Within ωB97M-V//r2SCAN+rVV10, the reaction O-H* + AlCl3 → O-AlCl2* + HCl (first ligand exchange) on hydroxylated α-Al2O3(0001) with 15.3 bridging OH/nm² (1.37 nm² simulation cell) (remark: not checked against measurements) is found to have an adsorption energy prior to reaction, negative for binding of -2.99 eV, an energy change on going from the separated reactants to the separated products of -1.64 eV, a reaction energy at the most stable site found, from separated reactants to separated products of -1.89 eV, an energy change from separated reactants to products still adsorbed on the surface of -2.16 eV and a ΔE_des of the gaseous product of 0.51 eV.
the gas-phase dissociative electron attachment e⁻ + GaMe(OMe) → Ga(OMe) + CH3⁻ was studied in CCSD(T)//ωB97X-D3(BJ) (remark: not checked against measurements), where its 0 K thermochemical limit for the reaction equals 0.81 eV.
Within HSE06 on HSE06+D3(BJ) geometries, a Hf atom (bonded to 6 O at 1.95 to 2.43 Å; 2.0 Å from the defect's centre; 2.2 Å into the amorphous HfO2 from the interface) at an O dangling bond (backed by two Hf) (charge -1; 1.2 Å into the amorphous HfO2 from the interface) in a stack of a-HfO2/1L-WS2 heterostructure (remark: one small model of the interface) is found to have a q_IAO(Hf) in the ground state of 1.55 e.
BH adsorbed on Rh(111) was studied in RPBE//rev-vdW-DF2 (remark: the same calculation in rev-vdW-DF2 missed its lab check), where its ΔEf [BH3(g)/H2(g) reference] equals -1.61 eV.
Al(acac)* → Al* + acac* on the Ru(10-15) surface (acac: acetylacetonate) was studied in rev-vdW-DF2 (remark: this method puts whole depositions too far uphill), where its surface reaction energy ΔE, each adsorbate in its own cell equals 0.40 eV.
One CO molecule in densified form of amorphous SiO2 (at the migration bottleneck of one glass model, inside a ring with 7 Si and 7 O members, centred 2.03 Å from the nearest atom before gas insertion, tightest contact 2.41 Å from guest C to host O) was studied in r2SCAN+rVV10 (remark: not checked against measurements; the glass is a bond-switching model), where its activation energy of permeability (peak of the lowest-barrier path across the glass, gas-phase reference) equals 1.84 eV, its diffusion energy barrier ΔE_diff (top of the easiest pathway through the glass, with the lowest-energy site as zero) equals 1.94 eV and its ZPE-corrected minus uncorrected permeation barrier equals 0.07 eV.
Within ωB97M-V, the gas-phase reaction TiCl3(StBu) → TiCl3(SH) + Me2C=CH2 (remark: not checked against measurements; a lower saddle may have been missed) is found to have a ΔH‡ (298 K), one step of 144.0 kJ/mol, a single-step barrier height in Gibbs free energy at 298 K and 1 bar of 140 kJ/mol, a single-step barrier height in Gibbs free energy at 500 K and 1 bar of 138 kJ/mol, a single-step barrier height in Gibbs free energy at 700 K and 1 bar of 136 kJ/mol and a STS − S_reactants at 298 K and 1 bar, single step of 15 J/(mol K).
Within LAK on r2SCAN geometries, a Zn atom (neighbours O at 1.96, 1.97, 1.99 and 2.07 Å; H at 1.73 Å; nearest metal Zn at 2.93 Å; 1.73 Å from the defect) at interstitial H (charge 0; as H on metal; nearest metals Zn at 1.7 Å, Zn at 1.8 Å, Zn at 2.4 Å, Zn at 2.7 Å and Zn at 3.4 Å) in amorphous ternary oxide containing gallium and zinc in a mole ratio of 1 to 5 (remark: a learned potential made the glass; the structure isn't a minimum in HSE06; the isotropic part lacks core polarization; this form is never the stable one in HSE06) is found to have an isotropic value of the ⁶⁷Zn hyperfine A tensor of -58.7 MHz, a smallest-magnitude principal component of the zinc-67 hyperfine interaction of -46.6 MHz, a principal ⁶⁷Zn hyperfine coupling constant of intermediate magnitude of -48.5 MHz and a zinc-67 principal hyperfine parameter A of largest magnitude of -80.9 MHz.
the reaction CoCp(CO)2* → CoCp(CO)* + CO* on Al/Co-terminated CoAl(110) was studied in harmonic transition-state theory on rev-vdW-DF2 (remark: this method missed its lab check on barriers; the program warned about an electronic state; it probably has a faster way to split), where its log10(kf/s⁻¹) at 200 °C equals 11.9, its log10(kf/s⁻¹) at 300 °C equals 11.9, its log10(kf/s⁻¹) at 400 °C equals 12.0, its lg(k_rev/s⁻¹) at 300 °C, site-normalised, unit coverages equals 5.0 and its log10 of the probability of reaction per surface impingement from the gas at 300 °C equals 0.0.
calcium- and tin-codoped wurtzite GaN, with 8.33% and 8.33% of cation sites occupied, respectively (relaxed lattice parameters and positions (zero stress), one Ga40Ca4Sn4N48 SQS, no configurational averaging) was studied in DFT-HSE06 (remark: not checked against measurements), where its c-axis longitudinal acoustic velocity with piezoelectric stiffening equals 7.47 km/s.
An Ir_Ga center in IGZO (InGaZnO4) (P2/m, #10) (Ga and Zn ordered in rows, charge +1, spin 1/2, about Cs symmetry, nucleus: O with 1 Ir at 2.01 Å and 3 In at 2.21 to 2.29 Å, 2.01 Å from the atom with the most spin) was studied in r2SCAN on HSE06 geometries (remark: in a test radical the isotropic part was over 25% off the all-electron value), where its ¹⁷O Fermi contact term equals -2.65 MHz and its anisotropic part b of the ¹⁷O hyperfine interaction (A∥ = a_iso + 2b) equals -1.33 MHz.
The etch step (*Si)(*SiH)2SiH + HF(g) + NH3(g) → (*Si)(*SiH)2SiF + H2(g) + NH3(g) (HF replacing H, with NH3 as the proton's relay) on slab of Si(110) whose top-layer atoms are each capped with one H (lateral cell size: 1.25 nm²) was studied in r2SCAN+rVV10, where its equilibrium length of the product's new Si-F bond equals 1.62 Å.
Within DFT-HSE06, Mo on Ga's site in wurtzite GaN (P63mc) (in its lowest form at each charge) (remark: not checked against measurements) is found to have a Fermi level above EV at which the stable charge state changes between +3 and +2, for a hydrostatic volume change of -1.5% of 0.787 eV, a Fermi level above EV at which the stable charge state changes between +3 and +2, for a hydrostatic volume change of +1.5% of 0.876 eV, a thermodynamic transition level ε(+3/+2) relative to the valence band maximum under -2% biaxial strain in the (001) plane of 0.681 eV, a thermodynamic transition level ε(+3/+2) relative to the valence band maximum under +2% biaxial strain in the (001) plane of 0.847 eV, a Fermi level above EV at which the stable charge state changes between +3 and +2, for the lowest-energy defect orientation at -1% strain under uniaxial stress along [100] of 0.759 eV and a Fermi level above EV at which the stable charge state changes between +3 and +2, for the lowest-energy defect orientation at +1% strain under uniaxial stress along [100] of 0.814 eV.
Within LAK + defect scattering theory, a Pt_Al center in ruthenium aluminide (RuAl) (Pm-3m, #221) (remark: not checked against measurements) is found to have a dρ_0/dc (c → 0) of 6.95 μΩ cm per at.%.
Within scalar-relativistic r2SCAN, an isolated neutral P–Cu atom pair (lowest electronic state found, head-on collision, vs. center-of-mass energy) (remark: not checked against measurements) is found to have a turning-point distance for a collision energy of 1000 eV of 0.4703 Å and a turning-point distance for a collision energy of 3000 eV of 0.3153 Å.
Within HISS + one-dimensional multiphonon theory with HSE06 coupling, a Li_Ga center in beta-gallium(III) oxide (C2/m, #12) (Ga site surrounded by 4 O atoms averaging 1.84 Å away, m_tot(q = 0) = 2 μB, m_tot(q = -1) = 1 μB) (remark: from an extrapolated curve; other routes probably dominate; such values missed their lab check badly, and real capture can be far faster) is found to have a direct MPE electron capture cross section at room temperature (initial charge 0) of 3.2e-24 cm².
indium(III) phosphide (InP) (F-43m, #216) ([100] tensile deformation with full transverse and shear relaxation) was studied in DFT-r2SCAN, where its smallest indium–phosphorus separation at maximum stress between atoms that were neighbours at zero strain equals 2.77 Å and its maximum In–P bond length at peak stress (bonds as defined in the unstrained crystal) equals 2.77 Å.
The reaction CHO2* → H* + CO2 at a full inhibitor layer of HCOOH (bound by HCOOH → CHO2* + ½ H2; 7.4 per nm²) on clean W(110) (1.48 nm² periodic slab model) was studied in transition-state theory on r2SCAN+rVV10 (remark: this method missed its lab check on layers' densities and losses), where its Arrhenius activation energy for desorption of the gaseous product at 250 °C equals 1.53 eV, its log10 of the frequency factor for desorption of the gaseous product in s⁻¹ at 250 °C equals 17.1 and its common logarithm of k_des in s⁻¹ for the volatile product at 250 °C equals 2.3.
Within DD-PBE0 on HSE06 geometries, a Mg_Al center in wurtzite aluminum nitride (charge 0, spin 1/2, about C3v symmetry, nucleus: Mg with 4 N at 1.99 to 2.25 Å, part of the defect, 2.25 Å from the atom with the most spin) (remark: the isotropic part lacks core polarization) is found to have an isotropic part of the ²⁵Mg hyperfine tensor of 9.14 MHz and a magnesium-25 anisotropic HFCC b defined by A∥ = a_iso + 2b of -1.75 MHz.
NH3-mediated Si–O bond hydrolysis in Si(OSiH3)F2–OSiH3 (SiO2 cluster model) in water (extra explicit waters: 3, etchant: 1 M, mechanism: associative, path: alternative to the lowest found) was studied in ωB97M-V/SMD//B3LYP-D4 (remark: this method missed its lab check), where its Gibbs free energy barrier at 25 °C (largest rise from the reactants or any preceding minimum) equals 64.0 kJ/mol.
gaseous HSO2⁺ (rearranged, cation of: hydridodioxosulfur) was studied in ωB97M-V//ωB97X-D3(BJ), where its spin multiplicity of the lowest electronic state equals 1.
single K atom on suspended single-layer 1T-SnS2 with one V_S in the top face was studied in RPBE on r2SCAN+rVV10 geometries (remark: the same calculation in r2SCAN+rVV10 missed its lab check), where its adsorption energy at the most stable site, relative to the isolated atom (positive = bound) equals 2.54 eV, its penetration transition-state energy vs. free atom equals -0.14 eV, its energy change from an adatom on the pristine sheet to the most stable site equals -0.29 eV and its transition-state energy of through-layer migration, adatom on the pristine layer as reference equals 2.12 eV.
A F_O center in monoclinic hafnia (3-fold O site, q = +1, 1e20 cm⁻³ defects, no phonon-carrier scattering) was studied in PBEsol (partly with r2SCAN force constants) + T-matrix and Boltzmann transport (remark: the same calculation in r2SCAN missed its lab check on dopants that give free carriers; the defect's scattering is probably a little low; the host's anharmonic force constants fit less well than usual), where its mean phonon-defect scattering rate at 1.5 THz (force-constant perturbation only) equals 0.36 ns⁻¹, its mean phonon-defect scattering rate at 2 THz (force-constant perturbation only) equals 1.2 ns⁻¹, its mean phonon-defect scattering rate at 3 THz (force-constant perturbation only) equals 7.5 ns⁻¹, its mean phonon-defect scattering rate at 4 THz (force-constant perturbation only) equals 18 ns⁻¹, its mean phonon-defect scattering rate at 6 THz (force-constant perturbation only) equals 27 ns⁻¹ and its mean phonon-defect scattering rate at 8 THz (force-constant perturbation only) equals 42 ns⁻¹.
Within ωB97X-D3(BJ), the gas-phase reaction WCl5 + SiH3OSiOSiH3 → W(SiCl(OSiH3)2)Cl4 (second reactant: a molecular model of a twofold Si, which is a silylene; surface modeled: silica) is found to have a W–Cl bond distance (reacting bond, first reactant) of 2.30 Å, a W–Cl Mayer bond order in the first reactant (reacting bond) of 1.10 and a Hirshfeld partial charge on the W atom of the first reactant of 0.51 e.